monoclinic Bi4 Sb4 Se7 Te5 (space group P2/m); PBEsol+D3 (remark: doubtful: it includes the strain energy of another functional's geometry); energy of mixing from BiSbTe3 and BiSbSe3 in the C2/m structure -3.901 meV/atom